Calculated properties

Task: estimate the r2SCAN meta-GGA result for orthorhombic intermetallic SrCa5Zn6 (space group No. 65).
Answer: CIELAB lightness L* 79, a* value -6, b* -2 and chroma in the CIE L*a*b* colour space 6

Q: What does r2SCAN meta-GGA give for Sr2AgAl7 (space group P-4m2)?
A: The unscreened Drude plasma energy is 4.04 eV, the smallest eigenvalue of the unscreened plasma frequency tensor is 1.78 eV, the lowest volume plasmon energy E_p is 12.75 eV, the percentage of solar radiation absorbed by an opaque slab is 40 %, the luminous transmittance of a 10 nm thick film is 16 % and the hyperbolic spectral bandwidth Δ(ħω) is 0.11 eV.